{"formula": "MoS2 on ZrSeS", "xc": "r2SCAN+rVV10 with HSE06 band edges", "barrier height for electrons going from the bottom layer to the top layer [eV]": 0.717}